Computed values

Formula  Space group  Case  Functional  Result
ordered MgSe<sub>0.75</sub>Te<sub>0.25</sub>  P3m1, No. 156  -  DFT-PBEsol  bulk modulus 44 GPa
C<sub>7</sub>GeSi<sub>8</sub>  Pm, No. 6  uniaxial [001] strain of +0.75%  DFT-PBE  volume 11.6 Å³ per atom
PtGe  F-43m  -  DFT-r2SCAN  density of states within about 0.2 eV of the Fermi level 0.408 states/eV per atom; mean Fermi velocity 9.883 10⁵ m/s
AsFe<sub>2</sub>PSe<sub>6</sub>  Cm, No. 8  -  rev-vdW-DF2  density of states within about 0.2 eV of the Fermi level 0.724 states/eV per atom
CuSn4  Ccce  +2% biaxial strain in the (001) plane, other dimensions held  CHGNet 0.3.0 (machine-learned potential)  energy relative to the unstrained cell 4.461 meV/atom; mean in-plane stress, positive in tension 1.360 GPa
ordered SnSe<sub>0.5</sub>Te<sub>0.5</sub>  R-3m, No. 166  -  BLYP  volume 33.4 Å³ per atom
ordered Sr<sub>0.5</sub>Ca<sub>0.5</sub>TiO<sub>3</sub>  Imm2, No. 44  -  DFT-PBEsol  theoretical band gap 2.14 eV
In2TeSe  -  sheet, +2.25% biaxial strain in its plane  DFT-PBEsol  theoretical smallest direct gap 1.167 eV
BrCsI<sub>5</sub>RbSi  Imm2, No. 44  -  DFT-r2SCAN  volume 41.0 Å³ per atom
N<sub>3</sub>Nb<sub>2</sub>Ta  Cm, No. 8  ε<sub>biax</sub> = +3% in the (001) plane  DFT-PBE  lattice constant a 7.951 Å; lattice constant b 3.046 Å; lattice constant c 5.795 Å; density 9.916 g/cm³; mean distance to the nearest neighbour 2.206 Å; shortest distance from N to its first shell of neighbours 2.192 Å
O<sub>8</sub>V<sub>3</sub>W  C2/m, No. 12  -  DFT-r2SCAN  formation energy -2.56 eV per atom
moncheite (platinum ditelluride)  -  -  r2SCAN+rVV10  lowest optical phonon at the zone centre (negative if imaginary) 107.4 cm⁻¹
Co<sub>3</sub>Li<sub>4</sub>O<sub>8</sub>Ru  R-3m, No. 166  -  DFT-PBE  density 5.223 g/cm³; mean distance to the nearest neighbour 1.998 Å; lattice constant a 5.830 Å; lattice constant c 14.05 Å; mean distance from the Ru site to its 6 nearest neighbours 2.035 Å
CHf<sub>5</sub>N<sub>4</sub>  R-3m, No. 166  ε<sub>biax</sub> = +2% in the (0001) plane  DFT-PBEsol  lattice constant a 3.261 Å; lattice constant c 38.45 Å; density 13.52 g/cm³; mean distance to the nearest neighbour 2.267 Å; shortest distance from N to its first shell of neighbours 2.261 Å; longest distance from N to its first shell of neighbours 2.314 Å
Cd<sub>3</sub>O<sub>4</sub>Sr  Pm-3m, No. 221  in the SrEu<sub>3</sub>O<sub>4</sub> lattice  DFT-PBE  mean distance to the nearest neighbour 2.549 Å; mean distance from the Cd site to its 6 nearest neighbours 2.549 Å
Cr<sub>3</sub>NPt  Pm-3m, No. 221  ε<sub>biax</sub> = +3.6% in the (111) plane  DFT-PBE  magnetic moment 0.45 μB per atom